First-principles data

transition state in the aqueous oxidation of the Ge-Ge bond of GeH2(GeH3)-GeH3 (a cluster model of germanium) by HO2⁻, 3 further explicit waters, etchant at 1 mol/L, one-step oxidation; at this point: 2 Ge-O bonds form, Ge-Ge breaks, O-O breaks and H transfer
functional: ωB97M-V/SMD//B3LYP-D4
remark: probably too high, as this functional overestimates saddles with a long O-O bond
Ge-Ge Wiberg bond order (bond to the leaving group): 0.70
intrinsic atomic orbital charge on the central Ge: 0.23 e
intrinsic atomic orbital charge on the leaving Ge: 0.40 e
Ge-O Wiberg bond order (forming bond): 0.29

first transition state in the aqueous cleavage of the Ge-Ge bond of Ge(OGeH3)3-GeH3 (a cluster model of germanium under its native oxide) by water, 3 further explicit waters, in pure water, associative path; at this point: Ge-O forms and 2 H transfers
functional: ωB97M-V/SMD//B3LYP-D4
Ge-Ge Wiberg bond order (bond to the leaving group): 0.89
intrinsic atomic orbital charge on the central Ge: 1.31 e
intrinsic atomic orbital charge on the leaving Ge: 0.23 e
Ge-O Wiberg bond order (forming bond): 0.44

GeH2(GeH3)-GeH3(aq), reactant state, dash marks the bond to be attacked
functional: ωB97M-V/SMD//B3LYP-D4
Ge-Ge Wiberg bond order (bond to the leaving group): 0.99
intrinsic atomic orbital charge on the central Ge: 0.15 e
intrinsic atomic orbital charge on the leaving Ge: 0.28 e
HOMO energy: -9.348 eV
LUMO energy (may be a diffuse state): 1.337 eV

second transition state in the aqueous cleavage of the Ge-Ge bond of Ge(GeH3)(OH)2-GeH3 (a cluster model of germanium) by water (helped by ethylenediamine), 3 further explicit waters, etchant at 1 mol/L, associative path; at this point: Ge-Ge breaks
functional: ωB97M-V/SMD//B3LYP-D4
Ge-Ge Wiberg bond order (bond to the leaving group): 0.27
intrinsic atomic orbital charge on the central Ge: 1.24 e
intrinsic atomic orbital charge on the leaving Ge: -0.32 e

second transition state in the aqueous oxidation of the Ge-Ge bond of Ge(GeH3)(OH)2-GeH3 (a cluster model of germanium) by peracetic acid with HF, 3 further explicit waters, etchant at 1 mol/L, its parts already together, multistep oxidation; at this point: 2 Ge-O bonds form, Ge-Ge breaks and O-O breaks
functional: ωB97M-V/SMD//B3LYP-D4
remark: probably too high, as this functional overestimates saddles with a long O-O bond
Ge-Ge Wiberg bond order (bond to the leaving group): 0.66
intrinsic atomic orbital charge on the central Ge: 0.98 e
intrinsic atomic orbital charge on the leaving Ge: 0.36 e
Ge-O Wiberg bond order (forming bond): 0.07

the second transition state in the aqueous oxidation of the Ge-Ge bond of Ge(OH)3-GeH3 (a cluster model of germanium) by H2O2, 3 further explicit waters, etchant at 1 mol/L, multistep oxidation; at this point: Ge-O forms, Ge-Ge breaks and O-O breaks
functional: ωB97M-V/SMD//B3LYP-D4
Ge-Ge Wiberg bond order (bond to the leaving group): 0.69
intrinsic atomic orbital charge on the central Ge: 1.40 e
intrinsic atomic orbital charge on the leaving Ge: 0.30 e

first transition state in the aqueous cleavage of the Ge-Ge bond of Ge(GeH3)F2-GeH3 (a cluster model of germanium) by water, 3 further explicit waters, in pure water, direct path with no adduct; at this point: Ge-O forms, Ge-Ge breaks and H transfer
functional: ωB97M-V/SMD//B3LYP-D4
Ge-Ge Wiberg bond order (bond to the leaving group): 0.09
intrinsic atomic orbital charge on the central Ge: 1.40 e
intrinsic atomic orbital charge on the leaving Ge: -0.37 e
Ge-O Wiberg bond order (forming bond): 0.75

second transition state in the aqueous cleavage of the Ge-Ge bond of Ge(GeH3)(OH)2-GeH3 (a cluster model of germanium) by OH⁻, 3 further explicit waters, etchant at 1 mol/L, associative path; at this point: Ge-Ge breaks
functional: ωB97M-V/SMD//B3LYP-D4
Ge-Ge Wiberg bond order (bond to the leaving group): 0.29
intrinsic atomic orbital charge on the central Ge: 1.24 e
intrinsic atomic orbital charge on the leaving Ge: -0.31 e

second transition state in the aqueous cleavage of the Ge-Ge bond of Ge(SiH3)2(OH)-GeH3 (a cluster model of SiGe) by water, 3 further explicit waters, in pure water, associative path; at this point: Ge-Ge breaks
functional: ωB97M-V/SMD//B3LYP-D4
Ge-Ge Wiberg bond order (bond to the leaving group): 0.06
intrinsic atomic orbital charge on the central Ge: 0.82 e
intrinsic atomic orbital charge on the leaving Ge: -0.38 e

first intermediate in the aqueous cleavage of the Ge-Ge bond of Ge(OH)3-GeH3 (a cluster model of germanium) by water, 3 further explicit waters, in pure water, associative path; at this point: adduct
functional: ωB97M-V/SMD//B3LYP-D4
Ge-Ge Wiberg bond order (bond to the leaving group): 0.90
intrinsic atomic orbital charge on the central Ge: 1.33 e
intrinsic atomic orbital charge on the leaving Ge: 0.23 e

transition state in the aqueous oxidation of the Ge-Ge bond of GeH2(GeH3)-GeH3 (a cluster model of germanium) by HOCl, 3 further explicit waters, etchant at 1 mol/L, one-step oxidation; at this point: 2 Ge-O bonds form, Ge-Ge breaks, O-Cl breaks and H transfer
functional: ωB97M-V/SMD//B3LYP-D4
Ge-Ge Wiberg bond order (bond to the leaving group): 0.70
intrinsic atomic orbital charge on the central Ge: 0.25 e
intrinsic atomic orbital charge on the leaving Ge: 0.38 e
Ge-O Wiberg bond order (forming bond): 0.23

first intermediate in the aqueous cleavage of the Ge-Ge bond of GeH(GeH3)F-GeH3 (a cluster model of germanium) by OH⁻, 3 further explicit waters, etchant at 1 mol/L, associative path; at this point: adduct
functional: ωB97M-V/SMD//B3LYP-D4
Ge-Ge Wiberg bond order (bond to the leaving group): 0.96
intrinsic atomic orbital charge on the central Ge: 0.59 e
intrinsic atomic orbital charge on the leaving Ge: 0.25 e
Ge-O Wiberg bond order (new bond): 0.56

the first transition state in the aqueous cleavage of the Ge-Ge bond of GeH(OH)2-GeH3 (a cluster model of germanium) by water, 3 further explicit waters, in pure water, direct path with no adduct; at this point: Ge-O forms, Ge-Ge breaks and H transfer
functional: ωB97M-V/SMD//B3LYP-D4
Ge-Ge Wiberg bond order (bond to the leaving group): 0.17
intrinsic atomic orbital charge on the central Ge: 1.45 e
intrinsic atomic orbital charge on the leaving Ge: -0.38 e
Ge-O Wiberg bond order (forming bond): 0.69

second transition state in the aqueous cleavage of the Ge-Ge bond of Ge(GeH3)(OH)2-GeH3 (a cluster model of germanium) by water, 3 further explicit waters, in pure water, associative path; at this point: Ge-Ge breaks
functional: ωB97M-V/SMD//B3LYP-D4
Ge-Ge Wiberg bond order (bond to the leaving group): 0.18
intrinsic atomic orbital charge on the central Ge: 1.28 e
intrinsic atomic orbital charge on the leaving Ge: -0.37 e

first transition state in the aqueous cleavage of the Ge-Ge bond of GeH(OH)2-GeH3 (a cluster model of germanium) by HF, 3 further explicit waters, etchant at 1 mol/L, associative path; at this point: Ge-F forms and 2 H transfers
functional: ωB97M-V/SMD//B3LYP-D4
Ge-Ge Wiberg bond order (bond to the leaving group): 0.94
intrinsic atomic orbital charge on the central Ge: 1.06 e
intrinsic atomic orbital charge on the leaving Ge: 0.25 e
Ge-F Wiberg bond order (forming bond): 0.20

fifth transition state in the aqueous oxidation of the Ge-Ge bond of GeF3-GeH3 (a cluster model of germanium) by HO2⁻, 3 further explicit waters, etchant at 1 mol/L, multistep oxidation; at this point: Ge-O forms and Ge-O breaks
functional: ωB97M-V/SMD//B3LYP-D4
remark: the vibrations don't confirm a saddle
Ge-Ge Wiberg bond order (bond to the leaving group): 0.90
intrinsic atomic orbital charge on the central Ge: 1.43 e
intrinsic atomic orbital charge on the leaving Ge: 0.34 e
Ge-O Wiberg bond order (forming bond): 0.17